Simulation summary

rearranged bare C54-TiSi2(001) carrying 7.7 adsorbed Br per nm², simulation cell with a 1.57 nm² cross-section parallel to the surface; r2SCAN+rVV10 (remark: a rebuilt layer, which a real surface needn't reach; from a provisional projection); mean ICOHP of the intact back bonds to Si, Ti before the modification (surface Ti bonded to 1 Br of the added atoms) -1.88 eV; mean ICOHP of the intact back bonds to Si, Ti after the modification (surface Ti bonded to 1 Br of the added atoms) -1.54 eV